Computed values

Crystal & System & Method & Remark & Result \\
\hline
methylated amorphous SiO2 (a model of SiOCH), with 2.8 Si-CH3 and 1.4 OH per nm² & reaction O-H* + RuCpEt(CO)2 → O-Ru(C5H5)(CO)2* + C2H6 (RuCpEt(CO)2 = dicarbonyl(cyclopentadienyl)(ethyl)ruthenium), 1.45 nm² cell & HSE06-D3(BJ)//r²SCAN+rVV10 & r2SCAN+rVV10 missed its lab check on barriers; a lower path may exist; one patch of a glass that a learned potential made; the slab may have a lower form & energy barrier with respect to the adsorbed state 1.65 eV; E$_{TS}$ relative to the separated reactants 0.80 eV \\
amorphous InGaZnO4 of low density (5.53 g/cm³) & Ga atom (neighbours O at 1.88, 1.89, 1.92, 1.95 and 2.00 Å; nearest metal In at 2.90 Å), defect-free, quenched sample 3 & LAK ΔSCF on r²SCAN geometries & not checked against measurements; a learned potential made the glass & core-electron binding energy shift ΔCEBE of Ga 2p from the Ga mean in the defect-free film 0.18 eV \\